Compound & Space group & System & Functional & Result \\
\hline
NaCl-type cadmium(II) telluride & - & - & DFT-PBE & DOS near E$_F$ (about ±0.2 eV) 0.442 states/eV per atom; average electron speed at the Fermi level 5.390 10⁵ m/s \\
rhombohedral Pb$_3$Sn$_2$Si$_3$ & R3m, #160 & - & DFT (LDA) & DOS near E$_F$ (about ±0.2 eV) 0.118 states/eV per atom \\
GaSe & P63/mmc & +2% biaxial strain in the (11-20) plane & DFT-PBE & DOS near E$_F$ (about ±0.2 eV) 0.309 states/eV per atom; elastic strain energy 6.114 meV per atom; half-trace of the in-plane stress tensor (compression negative) 2.373 GPa \\
orthorhombic In$_2$Cu$_3$Ag$_3$ & Pmm2, #25 & - & AM05 & DOS near E$_F$ (about ±0.2 eV) 0.321 states/eV per atom \\